Formula  Symmetry  Functional  Result
BeTe  #186  PBEsol, with HSE06's band energies  hole transport relaxation time τ_h 160 fs; mobility of holes along the most favourable axis, computed using full matrix elements 750 cm²/(V s); HSE06 valence-band density-of-states mass 0.42 m0; mobility of holes in the c direction for tetragonal, trigonal or hexagonal symmetry 360 cm²/(V s); thermopower magnitude at a hole density of 10¹⁸ cm⁻³ from the same model 340 μV/K; product of the hole mobility and the 3/2 power of the relative DOS effective mass 170 cm²/(V s)
2H-PbI2  P-3m1  PBEsol, with HSE06's band energies  hole transport relaxation time τ_h 9 fs; mobility of holes along the most favourable axis, computed using full matrix elements 24 cm²/(V s); HSE06 valence-band density-of-states mass 0.58 m0; mobility of holes in the c direction for tetragonal, trigonal or hexagonal symmetry 23 cm²/(V s); thermopower magnitude at a hole density of 10¹⁸ cm⁻³ from the same model 420 μV/K; product of the hole mobility and the 3/2 power of the relative DOS effective mass 10 cm²/(V s)
zincblende ZnS  #216  PBEsol, with HSE06's band energies  hole transport relaxation time τ_h 24 fs; mobility of holes along the most favourable axis, computed using full matrix elements 48 cm²/(V s); HSE06 valence-band density-of-states mass 1.47 m0; product of the hole mobility and the 3/2 power of the relative DOS effective mass 85 cm²/(V s); acoustic-phonon share of the hole resistivity (ρ_ac/ρ) 10 %